Relaxed structures from a DFT study of these cases:
- a 2-atom Zn cluster on hydroxylated α-Al2O3(0001), with 15.3 bridging OH per nm²
- a single Zn adatom on hydroxylated α-Al2O3(0001), with 15.3 bridging OH per nm²
- a 3-atom Zn cluster on hydroxylated α-Al2O3(0001), with 15.3 bridging OH per nm²
- a 4-atom Zn cluster on hydroxylated α-Al2O3(0001), with 15.3 bridging OH per nm²
- a 5-atom Zn cluster on hydroxylated α-Al2O3(0001), with 15.3 bridging OH per nm²
- a 6-atom Zn cluster on hydroxylated α-Al2O3(0001), with 15.3 bridging OH per nm²

They can include metastable forms and reference structures, such as a clean host or a free molecule. Learned potentials proposed many of the starting structures, and made any amorphous part.

A slab (Al49H21O84Zn4), relaxed in r2SCAN+rVV10 with the first 35 atoms held:
158
Lattice="12.5758 0 0 -6.2879 10.891 0 0 0 26" pbc="T T F"
Al 0.001 0 2
Al 8.085 1.556 2
Al 3.594 3.112 2
Al -0.897 4.668 2
Al 7.187 6.224 2
Al 2.696 7.78 2
Al -1.796 9.336 2
O 11.002 0.59 2.137
O 1.299 1.069 2.137
O 3.871 1.453 2.137
O 6.511 2.146 2.137
O 9.383 2.625 2.137
O -0.621 3.009 2.137
O 2.019 3.702 2.137
O 4.892 4.181 2.137
O 7.464 4.565 2.137
O -2.472 5.258 2.137
O 0.401 5.737 2.137
O 2.972 6.121 2.137
O 5.612 6.814 2.137
O -4.091 7.293 2.137
O -1.519 7.677 2.137
O 1.121 8.369 2.137
O 3.994 8.848 2.137
O 6.565 9.233 2.137
O -3.37 9.925 2.137
O -0.498 10.404 2.137
O 2.074 10.788 2.137
Al 5.39 1.038 3.002
Al 0.899 2.594 3.002
Al 8.984 4.149 3.002
Al 4.492 5.705 3.002
Al 0.001 7.261 3.002
Al -4.49 8.817 3.002
Al 3.594 10.373 3.002
Al 2.695 0.519 3.282
Al 10.781 2.075 3.28
Al 6.288 3.63 3.28
Al 1.797 5.187 3.281
Al -2.692 6.743 3.28
Al 5.389 8.299 3.28
Al 0.898 9.854 3.281
O 4.275 0.066 4.282
O 6.787 0.56 4.278
O 9.598 0.933 4.278
O -0.215 1.621 4.28
O 2.298 2.114 4.278
O 5.106 2.49 4.279
O 7.869 3.177 4.28
O 10.382 3.67 4.278
O 0.615 4.044 4.279
O 3.378 4.734 4.28
O 5.891 5.229 4.279
O 8.7 5.6 4.278
O -1.114 6.288 4.28
O 1.399 6.782 4.277
O 4.21 7.156 4.281
O 6.97 7.845 4.281
O -3.093 8.338 4.279
O -0.284 8.712 4.278
O 2.478 9.401 4.278
O 4.993 9.893 4.278
O -4.776 10.266 4.281
Al 8.086 1.554 5.148
Al 7.189 6.223 5.141
Al 2.694 7.779 5.149
Al 0 0 5.153
Al 3.593 3.111 5.151
Al -0.894 4.666 5.154
Al -1.794 9.334 5.154
Al 5.386 1.036 5.613
Al 0.896 2.592 5.615
Al 8.987 4.147 5.608
Al 4.487 5.709 5.612
Al -0.003 7.26 5.613
Al -4.492 8.819 5.611
Al 3.59 10.376 5.611
O 8.355 0.121 6.457
O 11.19 0.478 6.461
O 1.116 0.959 6.467
O 3.871 1.678 6.467
O 6.693 2.036 6.471
O 9.196 2.518 6.465
O -0.623 3.231 6.464
O 2.204 3.589 6.466
O 4.705 4.078 6.462
O 7.46 4.783 6.457
O -2.286 5.144 6.465
O 0.216 5.63 6.466
O 2.969 6.345 6.463
O 5.799 6.706 6.479
O 8.299 7.185 6.468
O -1.521 7.9 6.464
O 1.303 8.257 6.464
O 3.804 8.743 6.458
O 6.564 9.447 6.472
O -3.186 9.812 6.469
O -0.684 10.299 6.467
Al 2.7 0.517 7.396
Al 10.785 2.07 7.395
Al 6.278 3.626 7.376
Al 1.797 5.184 7.393
Al -2.681 6.739 7.391
Al 5.374 8.305 7.384
Al 0.898 9.852 7.393
Al 12.56 0.022 7.726
Al 8.069 1.567 7.715
Al 3.57 3.129 7.723
Al -0.916 4.684 7.727
Al 7.183 6.227 7.699
Al 2.667 7.799 7.718
Al -1.817 9.355 7.728
O 6.939 0.453 8.61
O 9.608 1.095 8.557
O -0.422 1.538 8.625
O 2.446 1.999 8.608
O 5.116 2.677 8.582
O 7.683 3.112 8.622
O -2.052 3.556 8.602
H 8.44 3.728 8.587
O 0.625 4.21 8.568
O 3.172 4.654 8.62
O 6.047 5.123 8.603
H 3.918 5.275 8.646
O 8.714 5.759 8.557
O -1.32 6.206 8.625
O 1.549 6.668 8.608
O 4.217 7.338 8.568
O 6.806 7.767 8.642
O -2.951 8.221 8.603
H 7.555 8.397 8.604
O -0.276 8.881 8.568
O 2.27 9.322 8.618
O 5.133 9.781 8.586
H 3.018 9.943 8.641
O -4.766 10.427 8.569
O -2.219 10.874 8.629
H 4.823 0.595 8.667
H 0.327 2.158 8.66
H -0.566 6.819 8.658
H 6.438 4.792 9.42
H 7.311 0.184 9.454
H 9.757 1.301 9.485
H 2.811 1.731 9.454
H 5.232 2.969 9.488
H -1.719 3.281 9.461
H 0.795 4.442 9.481
H 8.88 5.954 9.481
H 1.917 6.405 9.456
H 4.305 7.601 9.491
H -2.604 7.95 9.457
H -0.101 9.111 9.48
H 5.378 9.578 9.493
H -4.603 10.657 9.484
Zn 6.612 7.485 10.853
Zn 8.303 2.771 11.172
Zn 4.659 5.866 11.567
Zn 7.108 5.07 11.72

A slab (Al49H21O84Zn4), relaxed in r2SCAN+rVV10 with the first 35 atoms held:
158
Lattice="12.5758 0 0 -6.2879 10.891 0 0 0 26" pbc="T T F"
Al 0.001 0 2
Al 8.085 1.556 2
Al 3.594 3.112 2
Al -0.897 4.668 2
Al 7.187 6.224 2
Al 2.696 7.78 2
Al -1.796 9.336 2
O 11.002 0.59 2.137
O 1.299 1.069 2.137
O 3.871 1.453 2.137
O 6.511 2.146 2.137
O 9.383 2.625 2.137
O -0.621 3.009 2.137
O 2.019 3.702 2.137
O 4.892 4.181 2.137
O 7.464 4.565 2.137
O -2.472 5.258 2.137
O 0.401 5.737 2.137
O 2.972 6.121 2.137
O 5.612 6.814 2.137
O -4.091 7.293 2.137
O -1.519 7.677 2.137
O 1.121 8.369 2.137
O 3.994 8.848 2.137
O 6.565 9.233 2.137
O -3.37 9.925 2.137
O -0.498 10.404 2.137
O 2.074 10.788 2.137
Al 5.39 1.038 3.002
Al 0.899 2.594 3.002
Al 8.984 4.149 3.002
Al 4.492 5.705 3.002
Al 0.001 7.261 3.002
Al -4.49 8.817 3.002
Al 3.594 10.373 3.002
Al 2.696 0.519 3.281
Al 10.779 2.074 3.281
Al 6.289 3.63 3.282
Al 1.799 5.187 3.28
Al -2.695 6.744 3.28
Al 5.39 8.299 3.281
Al 0.899 9.855 3.282
O 4.276 0.066 4.28
O 6.789 0.558 4.279
O 9.597 0.933 4.279
O -0.216 1.622 4.28
O 2.298 2.115 4.278
O 5.107 2.488 4.279
O 7.87 3.177 4.281
O 10.381 3.673 4.28
O 0.616 4.045 4.278
O 3.378 4.732 4.28
O 5.891 5.226 4.276
O 8.701 5.6 4.281
O -1.115 6.289 4.282
O 1.397 6.782 4.28
O 4.207 7.155 4.278
O 6.969 7.846 4.277
O -3.091 8.338 4.278
O -0.286 8.71 4.282
O 2.478 9.4 4.281
O 4.991 9.895 4.278
O -4.776 10.268 4.278
Al -0.895 4.666 5.139
Al 7.185 6.223 5.147
Al 12.575 -0.001 5.152
Al 8.086 1.555 5.154
Al 3.597 3.109 5.153
Al 2.697 7.778 5.152
Al -1.798 9.337 5.152
Al 5.389 1.037 5.615
Al 0.901 2.59 5.61
Al 8.979 4.151 5.616
Al 4.489 5.704 5.612
Al -0.001 7.263 5.609
Al -4.496 8.822 5.609
Al 3.59 10.373 5.613
O 8.361 0.122 6.467
O 11.184 0.478 6.467
O 1.112 0.963 6.465
O 3.869 1.675 6.464
O 6.696 2.034 6.469
O 9.199 2.522 6.468
O -0.626 3.23 6.455
O 2.206 3.588 6.465
O 4.708 4.074 6.467
O 7.461 4.789 6.464
O -2.285 5.154 6.483
O 0.215 5.629 6.47
O 2.97 6.344 6.463
O 5.794 6.701 6.463
O 8.291 7.187 6.454
O -1.523 7.89 6.474
O 1.304 8.256 6.469
O 3.806 8.742 6.464
O 6.562 9.457 6.462
O -3.183 9.816 6.46
O -0.683 10.294 6.468
Al 2.696 0.516 7.391
Al 10.777 2.068 7.393
Al 6.29 3.628 7.396
Al 1.811 5.184 7.389
Al -2.721 6.753 7.375
Al 5.389 8.296 7.389
Al 0.903 9.852 7.394
Al 12.553 0.018 7.723
Al 8.061 1.576 7.728
Al 3.575 3.128 7.725
Al -0.897 4.66 7.693
Al 7.157 6.241 7.716
Al 2.675 7.8 7.725
Al -1.813 9.358 7.727
O 6.934 0.441 8.606
O 9.604 1.112 8.575
O -0.426 1.542 8.621
O 2.445 2 8.608
H 0.329 2.153 8.647
O 5.114 2.654 8.57
O 7.659 3.097 8.628
O -2.037 3.577 8.605
O 0.633 4.204 8.554
O 3.172 4.652 8.625
O 6.04 5.113 8.61
O 8.708 5.788 8.573
O -1.252 6.223 8.634
O 1.54 6.668 8.602
H -0.502 6.855 8.575
O 4.214 7.32 8.565
O 6.761 7.765 8.617
O -2.958 8.227 8.569
H 7.507 8.389 8.634
O -0.276 8.867 8.57
O 2.272 9.319 8.627
O 5.135 9.779 8.603
O -4.771 10.435 8.569
O -2.221 10.874 8.629
H 4.818 0.6 8.659
H 8.411 3.711 8.671
H 3.925 5.266 8.657
H 3.026 9.932 8.658
H 2.822 1.724 9.447
H 5.502 9.507 9.448
H 7.298 0.171 9.453
H 9.77 1.347 9.488
H 5.287 2.894 9.48
H -1.709 3.302 9.466
H 0.834 4.353 9.478
H 6.41 4.849 9.456
H 8.761 6.059 9.498
H 1.892 6.396 9.454
H 4.389 7.549 9.478
H -2.806 8.058 9.505
H -0.117 9.098 9.486
H -4.611 10.688 9.479
Zn -1.577 5.983 10.65
Zn -3.376 6.95 12.224
Zn 9.67 4.496 12.284
Zn -1.255 6.133 13.243

A slab (Al49H21O84Zn4), relaxed in r2SCAN+rVV10 with the first 35 atoms held:
158
Lattice="12.5758 0 0 -6.2879 10.891 0 0 0 26" pbc="T T F"
Al 0.001 0 2
Al 8.085 1.556 2
Al 3.594 3.112 2
Al -0.897 4.668 2
Al 7.187 6.224 2
Al 2.696 7.78 2
Al -1.796 9.336 2
O 11.002 0.59 2.137
O 1.299 1.069 2.137
O 3.871 1.453 2.137
O 6.511 2.146 2.137
O 9.383 2.625 2.137
O -0.621 3.009 2.137
O 2.019 3.702 2.137
O 4.892 4.181 2.137
O 7.464 4.565 2.137
O -2.472 5.258 2.137
O 0.401 5.737 2.137
O 2.972 6.121 2.137
O 5.612 6.814 2.137
O -4.091 7.293 2.137
O -1.519 7.677 2.137
O 1.121 8.369 2.137
O 3.994 8.848 2.137
O 6.565 9.233 2.137
O -3.37 9.925 2.137
O -0.498 10.404 2.137
O 2.074 10.788 2.137
Al 5.39 1.038 3.002
Al 0.899 2.594 3.002
Al 8.984 4.149 3.002
Al 4.492 5.705 3.002
Al 0.001 7.261 3.002
Al -4.49 8.817 3.002
Al 3.594 10.373 3.002
Al 2.695 0.519 3.281
Al 10.78 2.075 3.282
Al 6.289 3.631 3.281
Al 1.797 5.186 3.281
Al -2.694 6.742 3.282
Al 5.392 8.298 3.28
Al 0.898 9.855 3.28
O 4.274 0.066 4.278
O 6.789 0.559 4.278
O 9.596 0.931 4.282
O -0.217 1.621 4.281
O 2.296 2.115 4.278
O 5.106 2.489 4.278
O 7.869 3.178 4.28
O 10.382 3.67 4.279
O 0.614 4.045 4.279
O 3.377 4.734 4.28
O 5.891 5.226 4.278
O 8.701 5.6 4.279
O -1.113 6.289 4.282
O 1.399 6.785 4.28
O 4.209 7.157 4.278
O 6.971 7.844 4.281
O -3.092 8.338 4.277
O -0.281 8.712 4.281
O 2.478 9.401 4.282
O 4.991 9.893 4.279
O -4.775 10.267 4.278
Al 2.698 7.778 5.139
Al -1.798 9.335 5.147
Al 8.083 1.557 5.152
Al 3.593 3.111 5.152
Al -0.897 4.667 5.154
Al 7.19 6.221 5.152
Al -6.286 10.89 5.152
Al 5.385 1.043 5.609
Al 0.895 2.594 5.613
Al 8.982 4.149 5.615
Al 4.494 5.702 5.61
Al -0.003 7.262 5.615
Al -4.494 8.815 5.612
Al 3.592 10.375 5.609
O 8.358 0.111 6.472
O 11.185 0.477 6.468
O 1.111 0.963 6.464
O 3.867 1.677 6.462
O 6.697 2.036 6.461
O 9.198 2.515 6.468
O -0.622 3.233 6.465
O 2.202 3.59 6.467
O 4.706 4.075 6.465
O 7.462 4.787 6.464
O -2.287 5.145 6.469
O 0.216 5.633 6.468
O 2.967 6.341 6.455
O 5.799 6.7 6.464
O 8.301 7.186 6.467
O -1.521 7.901 6.464
O 1.308 8.265 6.482
O 3.808 8.741 6.469
O 6.563 9.456 6.463
O -3.188 9.812 6.463
O -0.691 10.299 6.454
Al 2.694 0.517 7.389
Al 10.784 2.073 7.394
Al 6.289 3.628 7.391
Al 1.795 5.18 7.393
Al -2.692 6.74 7.395
Al 5.404 8.296 7.389
Al 0.874 9.863 7.376
Al 12.556 0.02 7.725
Al 8.068 1.579 7.726
Al 3.57 3.13 7.723
Al -0.921 4.688 7.728
Al 7.168 6.241 7.725
Al 2.695 7.771 7.693
Al -1.825 9.352 7.717
O 6.924 0.448 8.572
H 4.812 0.609 8.635
O 9.605 1.089 8.568
O -0.423 1.54 8.627
O 2.441 2 8.604
O 5.11 2.656 8.569
O 7.66 3.095 8.629
O -2.049 3.553 8.606
O 0.621 4.223 8.574
O 3.167 4.654 8.622
O 6.037 5.112 8.608
H 3.924 5.263 8.648
O 8.707 5.766 8.57
O -1.324 6.208 8.628
O 1.558 6.687 8.61
O 4.226 7.318 8.555
O 6.764 7.764 8.625
O -2.942 8.224 8.61
O -0.274 8.899 8.575
O 2.339 9.335 8.629
O 5.132 9.78 8.601
H 3.089 9.968 8.57
O -4.769 10.432 8.565
O -2.221 10.876 8.618
H 0.331 2.152 8.658
H 8.411 3.711 8.66
H -0.573 6.824 8.674
H 7.516 8.379 8.658
H 2.809 1.727 9.447
H 6.415 4.835 9.446
H 7.088 0.276 9.505
H 9.766 1.311 9.485
H 5.27 2.908 9.479
H -1.687 3.282 9.452
H 0.785 4.463 9.486
H 8.879 6.007 9.479
H 1.902 6.404 9.462
H 4.427 7.467 9.479
H -2.57 7.959 9.454
H -0.219 9.181 9.497
H 5.477 9.512 9.456
H -4.596 10.663 9.478
Zn 2.035 9.085 10.654
Zn 0.165 9.914 12.229
Zn 1.038 7.579 12.503
Zn 2.447 9.553 13.193

A slab (Al49H21O84Zn4), relaxed in PBEsol with the first 35 atoms held:
158
Lattice="12.5758 0 0 -6.2879 10.891 0 0 0 26" pbc="T T F"
Al 0.001 0 2
Al 8.085 1.556 2
Al 3.594 3.112 2
Al -0.897 4.668 2
Al 7.187 6.224 2
Al 2.696 7.78 2
Al -1.796 9.336 2
O 11.002 0.59 2.137
O 1.299 1.069 2.137
O 3.871 1.453 2.137
O 6.511 2.146 2.137
O 9.383 2.625 2.137
O -0.621 3.009 2.137
O 2.019 3.702 2.137
O 4.892 4.181 2.137
O 7.464 4.565 2.137
O -2.472 5.258 2.137
O 0.401 5.737 2.137
O 2.972 6.121 2.137
O 5.612 6.814 2.137
O -4.091 7.293 2.137
O -1.519 7.677 2.137
O 1.121 8.369 2.137
O 3.994 8.848 2.137
O 6.565 9.233 2.137
O -3.37 9.925 2.137
O -0.498 10.404 2.137
O 2.074 10.788 2.137
Al 5.39 1.038 3.002
Al 0.899 2.594 3.002
Al 8.984 4.149 3.002
Al 4.492 5.705 3.002
Al 0.001 7.261 3.002
Al -4.49 8.817 3.002
Al 3.594 10.373 3.002
Al 2.695 0.519 3.294
Al 10.781 2.075 3.292
Al 6.288 3.63 3.292
Al 1.797 5.187 3.293
Al -2.692 6.743 3.292
Al 5.389 8.299 3.292
Al 0.898 9.854 3.292
O 4.274 0.067 4.291
O 6.786 0.559 4.287
O 9.601 0.933 4.287
O -0.216 1.623 4.29
O 2.296 2.112 4.288
O 5.109 2.49 4.289
O 7.867 3.179 4.29
O 10.381 3.669 4.287
O 0.618 4.044 4.288
O 3.376 4.736 4.29
O 5.889 5.227 4.289
O 8.703 5.6 4.287
O -1.115 6.29 4.29
O 1.398 6.78 4.287
O 4.212 7.156 4.29
O 6.969 7.846 4.291
O -3.095 8.336 4.289
O -0.282 8.712 4.288
O 2.477 9.403 4.288
O 4.992 9.892 4.288
O -4.774 10.266 4.29
Al 0 -0.001 5.167
Al 8.086 1.554 5.162
Al 3.593 3.111 5.165
Al -0.895 4.665 5.168
Al 7.19 6.222 5.154
Al 2.694 7.779 5.164
Al -1.794 9.333 5.167
Al 5.386 1.037 5.624
Al 0.895 2.592 5.627
Al 8.986 4.146 5.621
Al 4.487 5.71 5.624
Al -0.003 7.26 5.625
Al -4.493 8.818 5.623
Al 3.59 10.375 5.623
O 8.355 0.122 6.476
O 11.188 0.476 6.485
O 1.115 0.959 6.486
O 3.871 1.679 6.485
O 6.692 2.035 6.491
O 9.196 2.517 6.484
O -0.624 3.232 6.483
O 2.204 3.588 6.487
O 4.705 4.079 6.482
O 7.459 4.784 6.476
O -2.287 5.144 6.486
O 0.215 5.63 6.485
O 2.968 6.346 6.481
O 5.8 6.706 6.498
O 8.3 7.184 6.486
O -1.521 7.902 6.482
O 1.303 8.257 6.485
O 3.803 8.743 6.479
O 6.563 9.449 6.49
O -3.186 9.812 6.489
O -0.684 10.299 6.486
Al 2.7 0.517 7.415
Al 10.783 2.07 7.419
Al 6.278 3.627 7.4
Al 1.796 5.185 7.413
Al -2.682 6.74 7.413
Al 5.374 8.305 7.408
Al 0.898 9.853 7.413
Al 8.066 1.569 7.744
Al 7.181 6.229 7.726
Al 2.665 7.8 7.749
Al 12.558 0.022 7.756
Al 3.568 3.13 7.751
Al -0.918 4.685 7.756
Al -1.818 9.356 7.755
O 6.93 0.448 8.645
O 9.606 1.081 8.594
O 2.441 1.993 8.644
O 5.117 2.664 8.611
O 10.517 3.553 8.637
H 8.454 3.745 8.613
O 0.627 4.193 8.597
O 6.044 5.12 8.644
O 8.716 5.743 8.586
O 1.543 6.663 8.646
O 4.22 7.32 8.595
O -2.956 8.219 8.639
H 7.572 8.418 8.638
O -0.274 8.864 8.597
O 5.123 9.777 8.623
O -4.762 10.409 8.597
H 4.843 0.612 8.684
O -0.417 1.548 8.659
H 0.344 2.178 8.678
O 7.685 3.12 8.654
O 3.176 4.663 8.655
H 3.934 5.294 8.66
O -1.314 6.217 8.658
H -0.547 6.839 8.676
O 6.811 7.775 8.671
O 2.272 9.331 8.652
H 3.034 9.96 8.664
O -2.214 10.884 8.662
H 6.491 4.766 9.44
H 7.358 0.15 9.466
H 9.729 1.347 9.525
H 2.867 1.686 9.461
H 5.236 2.994 9.515
H -1.682 3.243 9.478
H 0.797 4.467 9.508
H 8.861 5.974 9.518
H 1.968 6.364 9.468
H 4.329 7.577 9.531
H -2.554 7.909 9.468
H -0.099 9.138 9.508
H 5.418 9.535 9.518
H -4.597 10.678 9.512
Zn 6.587 7.439 10.889
Zn 8.421 2.798 11.24
Zn 4.646 5.802 11.583
Zn 7.099 5.035 11.762

A slab (Al49H21O84Zn4), relaxed in rev-vdW-DF2 with the first 35 atoms held:
158
Lattice="12.5758 0 0 -6.2879 10.891 0 0 0 26" pbc="T T F"
Al 0.001 0 2
Al 8.085 1.556 2
Al 3.594 3.112 2
Al -0.897 4.668 2
Al 7.187 6.224 2
Al 2.696 7.78 2
Al -1.796 9.336 2
O 11.002 0.59 2.137
O 1.299 1.069 2.137
O 3.871 1.453 2.137
O 6.511 2.146 2.137
O 9.383 2.625 2.137
O -0.621 3.009 2.137
O 2.019 3.702 2.137
O 4.892 4.181 2.137
O 7.464 4.565 2.137
O -2.472 5.258 2.137
O 0.401 5.737 2.137
O 2.972 6.121 2.137
O 5.612 6.814 2.137
O -4.091 7.293 2.137
O -1.519 7.677 2.137
O 1.121 8.369 2.137
O 3.994 8.848 2.137
O 6.565 9.233 2.137
O -3.37 9.925 2.137
O -0.498 10.404 2.137
O 2.074 10.788 2.137
Al 5.39 1.038 3.002
Al 0.899 2.594 3.002
Al 8.984 4.149 3.002
Al 4.492 5.705 3.002
Al 0.001 7.261 3.002
Al -4.49 8.817 3.002
Al 3.594 10.373 3.002
Al 2.695 0.519 3.302
Al 10.78 2.075 3.301
Al 6.288 3.631 3.3
Al 1.797 5.187 3.301
Al -2.693 6.743 3.301
Al 5.39 8.299 3.301
Al 0.898 9.854 3.301
O 4.273 0.066 4.301
O 6.788 0.558 4.297
O 9.6 0.934 4.297
O -0.217 1.622 4.3
O 2.298 2.112 4.298
O 5.107 2.491 4.299
O 7.866 3.178 4.3
O 10.383 3.669 4.298
O 0.617 4.046 4.298
O 3.376 4.734 4.3
O 5.891 5.226 4.299
O 8.702 5.602 4.298
O -1.116 6.289 4.301
O 1.399 6.78 4.297
O 4.211 7.157 4.3
O 6.968 7.845 4.301
O -3.093 8.336 4.299
O -0.282 8.713 4.298
O 2.476 9.402 4.298
O 4.993 9.892 4.297
O -4.774 10.268 4.3
Al 0 0 5.18
Al 8.086 1.554 5.177
Al 3.594 3.111 5.179
Al -0.895 4.666 5.182
Al 7.189 6.222 5.172
Al 2.695 7.779 5.178
Al -1.795 9.333 5.181
Al 5.386 1.037 5.641
Al 0.896 2.593 5.643
Al 8.985 4.147 5.639
Al 4.488 5.709 5.641
Al -0.003 7.26 5.641
Al -4.493 8.818 5.641
Al 3.59 10.376 5.639
O 8.355 0.12 6.499
O 11.188 0.48 6.502
O 1.117 0.961 6.507
O 3.87 1.677 6.506
O 6.692 2.036 6.508
O 9.198 2.518 6.505
O -0.623 3.231 6.505
O 2.203 3.59 6.507
O 4.707 4.078 6.504
O 7.46 4.786 6.499
O -2.287 5.146 6.507
O 0.217 5.631 6.508
O 2.969 6.344 6.504
O 5.796 6.707 6.516
O 8.301 7.186 6.507
O -1.522 7.899 6.504
O 1.302 8.258 6.505
O 3.806 8.744 6.501
O 6.562 9.45 6.509
O -3.187 9.814 6.509
O -0.683 10.299 6.507
Al 2.7 0.517 7.441
Al 10.783 2.071 7.442
Al 6.285 3.627 7.43
Al 1.799 5.185 7.44
Al -2.684 6.74 7.439
Al 5.379 8.303 7.435
Al 0.899 9.853 7.439
Al 12.558 0.023 7.778
Al 8.064 1.573 7.771
Al 3.569 3.131 7.776
Al -0.918 4.685 7.781
Al 7.176 6.234 7.76
Al 2.667 7.8 7.773
Al -1.818 9.356 7.78
O 9.607 1.081 8.619
O 5.115 2.655 8.636
O 0.626 4.196 8.629
O 8.714 5.747 8.621
O 4.218 7.322 8.63
O -0.274 8.865 8.628
O 5.118 9.786 8.65
O -4.764 10.414 8.627
O 6.924 0.45 8.67
H 4.841 0.61 8.722
O -0.417 1.545 8.69
O 2.435 2.001 8.671
H 0.342 2.171 8.72
O 7.676 3.109 8.686
O 10.515 3.556 8.667
H 8.444 3.727 8.688
O 3.178 4.662 8.686
O 6.037 5.12 8.674
H 3.937 5.287 8.704
O -1.314 6.213 8.691
O 1.537 6.67 8.672
H -0.551 6.834 8.718
O 6.802 7.776 8.696
O -2.959 8.224 8.668
H 7.561 8.41 8.666
O 2.275 9.328 8.684
H 3.033 9.956 8.703
O -2.213 10.883 8.692
H 7.313 0.176 9.517
H 9.753 1.315 9.55
H 2.826 1.718 9.514
H 5.25 2.95 9.548
H -1.697 3.272 9.521
H 0.794 4.453 9.547
H 6.46 4.799 9.491
H 8.881 5.979 9.546
H 1.925 6.396 9.519
H -2.582 7.944 9.518
H -0.102 9.122 9.544
H -4.602 10.664 9.548
H 4.321 7.603 9.554
H 5.407 9.573 9.554
Zn 6.642 7.671 11.123
Zn 8.421 2.548 11.59
Zn 4.532 5.925 11.797
Zn 7.134 5.091 11.95

A slab (Al49H21O84Zn4), relaxed in PBEsol with the first 35 atoms held:
158
Lattice="12.5758 0 0 -6.2879 10.891 0 0 0 26" pbc="T T F"
Al 0.001 0 2
Al 8.085 1.556 2
Al 3.594 3.112 2
Al -0.897 4.668 2
Al 7.187 6.224 2
Al 2.696 7.78 2
Al -1.796 9.336 2
O 11.002 0.59 2.137
O 1.299 1.069 2.137
O 3.871 1.453 2.137
O 6.511 2.146 2.137
O 9.383 2.625 2.137
O -0.621 3.009 2.137
O 2.019 3.702 2.137
O 4.892 4.181 2.137
O 7.464 4.565 2.137
O -2.472 5.258 2.137
O 0.401 5.737 2.137
O 2.972 6.121 2.137
O 5.612 6.814 2.137
O -4.091 7.293 2.137
O -1.519 7.677 2.137
O 1.121 8.369 2.137
O 3.994 8.848 2.137
O 6.565 9.233 2.137
O -3.37 9.925 2.137
O -0.498 10.404 2.137
O 2.074 10.788 2.137
Al 5.39 1.038 3.002
Al 0.899 2.594 3.002
Al 8.984 4.149 3.002
Al 4.492 5.705 3.002
Al 0.001 7.261 3.002
Al -4.49 8.817 3.002
Al 3.594 10.373 3.002
Al 2.696 0.519 3.293
Al 10.78 2.074 3.293
Al 6.289 3.631 3.293
Al 1.799 5.187 3.292
Al -2.695 6.744 3.292
Al 5.39 8.299 3.292
Al 0.899 9.855 3.294
O 4.275 0.068 4.289
O 6.788 0.557 4.288
O 9.6 0.934 4.288
O -0.217 1.624 4.29
O 2.296 2.113 4.287
O 5.11 2.488 4.288
O 7.869 3.18 4.291
O 10.38 3.671 4.29
O 0.618 4.045 4.288
O 3.376 4.734 4.29
O 5.889 5.224 4.286
O 8.704 5.6 4.291
O -1.116 6.291 4.292
O 1.396 6.78 4.289
O 4.21 7.156 4.287
O 6.969 7.847 4.287
O -3.093 8.336 4.288
O -0.283 8.71 4.291
O 2.476 9.402 4.29
O 4.99 9.893 4.287
O -4.773 10.268 4.287
Al 8.086 1.555 5.167
Al 3.597 3.109 5.166
Al -0.895 4.667 5.154
Al 7.186 6.222 5.162
Al 2.697 7.778 5.165
Al -1.797 9.336 5.167
Al -6.288 10.89 5.165
Al 5.389 1.037 5.626
Al 0.9 2.59 5.622
Al 8.98 4.151 5.628
Al 4.489 5.704 5.623
Al -0.002 7.263 5.622
Al -4.496 8.821 5.622
Al 3.59 10.373 5.624
O 8.361 0.123 6.482
O 11.185 0.478 6.486
O 1.113 0.963 6.484
O 3.869 1.676 6.481
O 6.696 2.034 6.488
O 9.199 2.522 6.488
O -0.626 3.231 6.475
O 2.206 3.589 6.484
O 4.707 4.074 6.485
O 7.462 4.79 6.482
O -2.285 5.154 6.504
O 0.215 5.629 6.488
O 2.97 6.345 6.479
O 5.794 6.701 6.482
O 8.292 7.186 6.475
O -1.524 7.891 6.493
O 1.304 8.256 6.487
O 3.806 8.742 6.482
O 6.561 9.458 6.479
O -3.183 9.815 6.48
O -0.683 10.294 6.486
Al 2.697 0.516 7.411
Al 10.778 2.068 7.414
Al 6.29 3.629 7.414
Al 1.811 5.184 7.409
Al -2.719 6.752 7.405
Al 5.389 8.297 7.408
Al 0.904 9.853 7.413
Al -0.899 4.662 7.724
Al 7.155 6.243 7.746
Al 12.552 0.02 7.751
Al 8.059 1.577 7.755
Al 3.573 3.13 7.752
Al 2.674 7.801 7.751
Al -1.815 9.359 7.755
O 6.929 0.436 8.642
O 9.607 1.094 8.601
O 2.442 1.994 8.644
O 5.117 2.638 8.598
O -2.043 3.572 8.647
O 0.637 4.186 8.584
O 6.033 5.107 8.645
O 8.709 5.774 8.609
O 1.535 6.664 8.637
H -0.491 6.877 8.612
O 4.217 7.304 8.593
O 6.764 7.776 8.649
O -2.97 8.228 8.606
O -0.27 8.851 8.594
O 5.13 9.775 8.64
O -4.768 10.421 8.598
H 4.837 0.618 8.678
O -0.422 1.551 8.654
H 0.345 2.173 8.668
O 7.664 3.106 8.662
H 8.428 3.73 8.686
O 3.176 4.662 8.657
H 3.942 5.286 8.675
O -1.249 6.229 8.669
H 7.526 8.405 8.65
O 2.278 9.329 8.658
H 3.046 9.949 8.675
O -2.215 10.883 8.661
H 7.352 0.127 9.46
H 9.774 1.368 9.513
H 2.877 1.68 9.454
H 5.29 2.919 9.507
H -1.648 3.267 9.483
H 0.83 4.395 9.509
H 6.462 4.806 9.464
H 8.78 6.074 9.537
H 1.943 6.359 9.464
H 4.391 7.577 9.504
H -2.779 8.029 9.542
H -0.11 9.115 9.512
H 5.558 9.463 9.454
H -4.604 10.703 9.508
Zn -1.598 6.001 10.711
Zn -3.398 7.127 12.197
Zn 9.733 4.708 12.591
Zn -1.211 6.519 13.247
